Formula & Space group & Case & Method & Remark & Result \\
\hline
Ca9In2O12 & P1 & ion: Cu, by: interstitial, directions: 1 & r²SCAN (on a learned potential's structures, which DFT didn't relax again where its forces were small, with any size correction from that potential's own relaxations) & - & interstitial Cu migration barrier along the lowest-energy path 3.49 eV \\
Mg11GaSe8S4 & P1 & (10-1) surface & DFT-r2SCAN & may be polar & surface energy γ 0.65 J/m² \\
MgNiO3 & R-3 & - & DFT-r2SCAN & - & bulk modulus B 187 GPa \\
RhAsSe & P213 & (100) surface & DFT-r2SCAN & - & E_vac − E_VBM 5.14 eV \\